crystal & symmetry & method & result \\
\hline
monoclinic Sr$_{2}$GaNbO$_{6}$ & C2/m, #12 & r²SCAN & occupation n_2p per O atom 5.0; normalized first moment of the occupied O 2p projected density of states about the VBM -2.01 eV \\
Al$_2$GaInBr$_8$ & P-3m1 & r2SCAN+rVV10 & occupation n_5s per In atom 2.0; normalized first moment of the occupied In 5s projected density of states about the VBM -1.85 eV; occupation n_5p per In atom 0.7; occupation n_4s per Ga atom 1.9; normalized first moment of the occupied Ga 4s projected density of states about the VBM -3.07 eV; occupation n_4p per Ga atom 0.8 \\
orthorhombic LuFeB$_{4}$ & Pbam, #55 & r²SCAN & occupation n_2p per B atom 2.5; occupied B 2p band center relative to the Fermi level -4.92 eV \\
SrLaAuTe2Se & Cmcm & r2SCAN+rVV10 & occupation n_5d per La atom 2.0; occupation n_4f per La atom 0.2; normalized first moment of the occupied La 4f projected density of states about the VBM -1.37 eV; occupation n_5d per Au atom 9.7; normalized first moment of the occupied Au 5d projected density of states about the VBM -3.91 eV; occupation n_5s per Te atom 1.8 \\
cubic BaAu$_{4}$Bi & F$\bar{4}$3m, #216 & r²SCAN & occupation n_5p per Ba atom 6.0; occupied Ba 5p band center relative to the Fermi level -13.42 eV; occupation n_5d per Au atom 9.8; occupied Au 5d band center relative to the Fermi level -4.20 eV; occupation n_6s per Bi atom 1.9; occupied Bi 6s band center relative to the Fermi level -10.75 eV \\
HfTe3O8 & Ia-3 & r²SCAN & occupation n_5d per Hf atom 1.7; normalized first moment of the occupied Hf 5d projected density of states about the VBM -3.38 eV; occupation n_5s per Te atom 1.4; normalized first moment of the occupied Te 5s projected density of states about the VBM -7.77 eV; occupation n_5p per Te atom 1.9; normalized first moment of the occupied Te 5p projected density of states about the VBM -3.90 eV \\
IrAgB & Fdd2 & r²SCAN & occupation n_5d per Ir atom 7.9; occupied Ir 5d band center relative to the Fermi level -3.80 eV; occupation n_4d per Ag atom 9.8; occupied Ag 4d band center relative to the Fermi level -5.06 eV; occupation n_2p per B atom 2.6; occupied B 2p band center relative to the Fermi level -4.99 eV \\
tetragonal K$_{5}$AuPoO$_{2}$ & P4/mmm, #123 & r2SCAN+rVV10 & occupation n_2p per O atom 5.2; normalized first moment of the occupied O 2p projected density of states about the VBM -1.82 eV \\
orthorhombic CsSr$_{2}$TaO$_{5}$ & Immm, #71 & r²SCAN & occupation n_5p per Cs atom 5.9; normalized first moment of the occupied Cs 5p projected density of states about the VBM -7.02 eV; occupation n_5d per Ta atom 2.4; normalized first moment of the occupied Ta 5d projected density of states about the VBM -3.11 eV; occupation n_2p per O atom 5.1; normalized first moment of the occupied O 2p projected density of states about the VBM -1.62 eV \\
trigonal Pd$_{2}$In$_{3}$ & P$\bar{3}$m1, #164 & r²SCAN & occupation n_4d per Pd atom 9.3; occupied Pd 4d band center relative to the Fermi level -3.43 eV; occupation n_5s per In atom 1.0; occupied In 5s band center relative to the Fermi level -6.15 eV; occupation n_5p per In atom 2.0; occupied In 5p band center relative to the Fermi level -3.47 eV \\
Ni2PtCu2Ga2 & C2/m & r²SCAN & occupation n_3d per Ni atom 8.9; occupied Ni 3d band center relative to the Fermi level -1.65 eV; occupation n_5d per Pt atom 9.0; occupied Pt 5d band center relative to the Fermi level -3.74 eV; occupation n_3d per Cu atom 9.7; occupied Cu 3d band center relative to the Fermi level -3.15 eV \\
monoclinic ZrMnAu$_{6}$ & C2/m, #12 & r²SCAN & occupation n_4d per Zr atom 3.1; occupied Zr 4d band center relative to the Fermi level -3.09 eV; occupation n_3d per Mn atom 5.4; occupied Mn 3d band center relative to the Fermi level -3.64 eV; occupation n_5d per Au atom 9.7; occupied Au 5d band center relative to the Fermi level -4.87 eV \\
orthorhombic Pd$_{5}$PtAu$_{2}$ & Pbam, #55 & r²SCAN & occupation n_4d per Pd atom 9.3; occupied Pd 4d band center relative to the Fermi level -2.31 eV; occupation n_5d per Pt atom 9.0; occupied Pt 5d band center relative to the Fermi level -2.68 eV; occupation n_5d per Au atom 9.7; occupied Au 5d band center relative to the Fermi level -3.97 eV \\
hexagonal RbSrBO$_{3}$ & P6$_{3}$/mmc, #194 & r²SCAN & occupation n_4p per Rb atom 5.9; normalized first moment of the occupied Rb 4p projected density of states about the VBM -9.67 eV; occupation n_2p per B atom 1.1; normalized first moment of the occupied B 2p projected density of states about the VBM -3.99 eV; occupation n_2p per O atom 5.2; normalized first moment of the occupied O 2p projected density of states about the VBM -2.39 eV \\
rhombohedral Nb$_{3}$Mo$_{3}$AlSn & R3, #146 & r²SCAN & occupation n_4d per Nb atom 4.3; occupied Nb 4d band center relative to the Fermi level -1.98 eV; occupation n_4d per Mo atom 5.3; occupied Mo 4d band center relative to the Fermi level -1.95 eV; occupation n_3p per Al atom 2.2; occupied Al 3p band center relative to the Fermi level -2.51 eV \\
C3H5KO4 & P21/c & r2SCAN+rVV10 & occupation n_3p per K atom 6.0; normalized first moment of the occupied K 3p projected density of states about the VBM -11.04 eV; occupation n_1s per H atom 0.6; normalized first moment of the occupied H 1s projected density of states about the VBM -5.33 eV; occupation n_2p per C atom 2.4; normalized first moment of the occupied C 2p projected density of states about the VBM -5.15 eV \\
Y10NiZn3 & P63/mmc & r²SCAN & occupation n_4d per Y atom 2.2; occupied Y 4d band center relative to the Fermi level -1.23 eV; occupation n_3d per Ni atom 8.8; occupied Ni 3d band center relative to the Fermi level -2.41 eV; occupation n_3d per Zn atom 9.9; occupied Zn 3d band center relative to the Fermi level -6.98 eV \\
orthorhombic Rh$_{2}$GeSb & Pmn2$_{1}$, #31 & r²SCAN & occupation n_4d per Rh atom 8.4; occupied Rh 4d band center relative to the Fermi level -2.89 eV; occupation n_4s per Ge atom 1.5; occupied Ge 4s band center relative to the Fermi level -8.99 eV; occupation n_4p per Ge atom 2.6; occupied Ge 4p band center relative to the Fermi level -3.71 eV \\
hexagonal La$_{2}$CuGe$_{3}$ & P$\bar{6}$m2, #187 & r²SCAN & occupation n_4s per Ge atom 1.3; occupied Ge 4s band center relative to the Fermi level -8.48 eV; occupation n_4p per Ge atom 2.9; occupied Ge 4p band center relative to the Fermi level -2.69 eV \\
C7H6AuCl3N2 & Cc & r2SCAN+rVV10 & occupation n_5d per Au atom 9.0; normalized first moment of the occupied Au 5d projected density of states about the VBM -3.72 eV; occupation n_2p per C atom 2.7; normalized first moment of the occupied C 2p projected density of states about the VBM -4.39 eV; occupation n_2p per N atom 3.7; normalized first moment of the occupied N 2p projected density of states about the VBM -4.68 eV \\
orthorhombic YGeBi & Cmcm, #63 & r2SCAN+rVV10 & occupation n_6s per Bi atom 1.7; occupied Bi 6s band center relative to the Fermi level -11.19 eV; occupation n_6p per Bi atom 3.3; occupied Bi 6p band center relative to the Fermi level -3.16 eV \\
tetragonal ZrCuIn$_{2}$ & P4/mmm, #123 & r²SCAN & occupation n_4d per Zr atom 3.3; occupied Zr 4d band center relative to the Fermi level -1.84 eV; occupation n_3d per Cu atom 9.7; occupied Cu 3d band center relative to the Fermi level -2.73 eV; occupation n_5s per In atom 1.1; occupied In 5s band center relative to the Fermi level -5.99 eV \\
tetragonal Ba$_{2}$RhPt$_{3}$Bi$_{4}$ & P$\bar{4}$m2, #115 & r2SCAN+rVV10 & occupation n_5p per Ba atom 6.0; occupied Ba 5p band center relative to the Fermi level -13.74 eV; occupation n_4d per Rh atom 8.6; occupied Rh 4d band center relative to the Fermi level -1.86 eV; occupation n_5d per Pt atom 9.2; occupied Pt 5d band center relative to the Fermi level -3.22 eV \\
tetragonal Nb$_{2}$NiPt$_{9}$ & P4/mmm, #123 & r²SCAN & occupation n_4d per Nb atom 4.1; occupied Nb 4d band center relative to the Fermi level -4.08 eV; occupation n_3d per Ni atom 8.7; occupied Ni 3d band center relative to the Fermi level -2.05 eV; occupation n_5d per Pt atom 8.9; occupied Pt 5d band center relative to the Fermi level -3.93 eV \\
tetragonal MgNiPtGa & I$\bar{4}$m2, #119 & r²SCAN & occupation n_4p per Ga atom 2.8; occupied Ga 4p band center relative to the Fermi level -4.17 eV \\
tetragonal V$_{4}$Ga$_{2}$N & I4$_{1}$/amd, #141 & r²SCAN & occupation n_2p per N atom 4.1; occupied N 2p band center relative to the Fermi level -6.15 eV \\
cubic Rh$_{6}$In$_{2}$C & Fm$\bar{3}$m, #225 & r²SCAN & occupation n_4d per Rh atom 8.1; occupied Rh 4d band center relative to the Fermi level -2.55 eV; occupation n_5s per In atom 1.1; occupied In 5s band center relative to the Fermi level -6.50 eV; occupation n_5p per In atom 2.0; occupied In 5p band center relative to the Fermi level -3.67 eV \\
orthorhombic CsRbAgSb & Ama2, #40 & r2SCAN+rVV10 & occupation n_5s per Sb atom 1.7; normalized first moment of the occupied Sb 5s projected density of states about the VBM -7.99 eV; occupation n_5p per Sb atom 4.5; normalized first moment of the occupied Sb 5p projected density of states about the VBM -0.81 eV \\
orthorhombic Rb$_{2}$NaScBi$_{2}$ & Ibam, #72 & r2SCAN+rVV10 & occupation n_4p per Rb atom 6.0; normalized first moment of the occupied Rb 4p projected density of states about the VBM -12.10 eV; occupation n_3d per Sc atom 1.6; normalized first moment of the occupied Sc 3d projected density of states about the VBM -1.11 eV; occupation n_6s per Bi atom 1.8; normalized first moment of the occupied Bi 6s projected density of states about the VBM -9.79 eV \\
tetragonal Cu$_{2}$MnSiTe$_{4}$ & I$\bar{4}$2m, #121 & r2SCAN+rVV10 & occupation n_3d per Cu atom 9.8; normalized first moment of the occupied Cu 3d projected density of states about the VBM -2.29 eV; occupation n_3d per Mn atom 5.4; normalized first moment of the occupied Mn 3d projected density of states about the VBM -3.62 eV; occupation n_3p per Si atom 2.5; occupation n_5s per Te atom 1.8 \\
La2CuAg3Sn4 & P-4m2 & r²SCAN & occupation n_4d per Ag atom 9.7; occupied Ag 4d band center relative to the Fermi level -5.45 eV; occupation n_5s per Sn atom 1.5; occupied Sn 5s band center relative to the Fermi level -7.52 eV; occupation n_5p per Sn atom 3.0; occupied Sn 5p band center relative to the Fermi level -2.76 eV \\
ScCu9Sn2 & R-3m & r²SCAN & occupation n_5p per Sn atom 3.0; occupied Sn 5p band center relative to the Fermi level -3.95 eV \\